First-principles data

TiRhIn [P-62m] was studied in DFT-r2SCAN, where its minimum Rh–In interatomic distance equals 2.67 Å and its minimum Ti–Rh interatomic distance equals 2.82 Å. K2VTe3 [P-1] was studied in r²SCAN+rVV10, where its minimum V–Te interatomic distance equals 2.49 Å and its minimum K–Te interatomic distance equals 3.46 Å. Sc2Mn3Ru [P63/mmc] was studied in DFT-r2SCAN, where its distance between nearest manganese atoms equals 2.51 Å, its minimum Mn–Ru interatomic distance equals 2.62 Å and its minimum Sc–Ru interatomic distance equals 3.00 Å. Y2Zn4GaAl3 [P-4m2] was studied in DFT-r2SCAN, where its minimum Zn–Al interatomic distance equals 2.42 Å, its minimum Zn–Ga interatomic distance equals 2.55 Å and its minimum Y–Zn interatomic distance equals 3.14 Å. Y4Pd3Al16 [P4/mmm] was studied in DFT-r2SCAN, where its minimum Pd–Al interatomic distance equals 2.49 Å, its distance between nearest aluminum atoms equals 2.63 Å and its minimum Y–Al interatomic distance equals 3.03 Å. Within DFT-r2SCAN, Ca2IrGa2 [C2/m] is found to have a minimum Ir–Ga interatomic distance of 2.48 Å, a minimum Ca–Ga interatomic distance of 3.03 Å and a minimum Ca–Ir interatomic distance of 3.12 Å. Within r²SCAN+U, CaNi2(P2O7)2 [P1] is found to have a minimum P–O interatomic distance of 1.48 Å, a minimum Ni–O interatomic distance of 1.99 Å and a minimum Ca–O interatomic distance of 2.23 Å. Within r²SCAN+U, SrCa7Mn6Al2O20 [P1] is found to have a minimum Al–O interatomic distance of 1.73 Å, a minimum Mn–O interatomic distance of 1.85 Å, a minimum Ca–O interatomic distance of 2.26 Å and a minimum Sr–O interatomic distance of 2.62 Å.